Compound  Symmetry  System  Functional  Quadrupole coupling eQVzz/h of ⁶⁹Ga [MHz]  Net spin on the atom (in its Voronoi cell) [electrons]
InGaZnO4  P2/m  interstitial F, Ga and Zn ordered in rows, charge +2, spin 3/2, about Cs symmetry, nucleus: Ga with 5 O at 1.89 to 2.10 Å, 1.9 Å from the atom with the most spin  PBEsol on HSE06 geometries  7.73  -0.006